Calculated properties

crystal & method & remark & result \\
\hline
amorphous In-Ga-Zn oxide (In:Ga:Zn = 5:1:6) & HSE06 hybrid DFT & a learned potential made the glass & In character of the highest occupied state 2 %; Ga character of the highest occupied state 0 %; Zn character of the highest occupied state 15 %; O character of the highest occupied state 83 % \\
amorphous In-W oxide (In:W = 5:1) & HSE06 hybrid DFT & a learned potential made the glass; not checked against measurements & In character of the highest occupied state 5 %; W character of the highest occupied state 0 %; O character of the highest occupied state 95 % \\
a-InZnO_x (In:Zn = 1:2) & HSE06 hybrid DFT & a learned potential made the glass & In character of the highest occupied state 1 %; Zn character of the highest occupied state 17 %; O character of the highest occupied state 82 % \\
amorphous indium-gallium-zinc oxide with a cation ratio of In:Ga:Zn = 3:1:2 & HSE06 hybrid DFT & a learned potential made the glass & In character of the highest occupied state 2 %; Ga character of the highest occupied state 1 %; Zn character of the highest occupied state 12 %; O character of the highest occupied state 85 % \\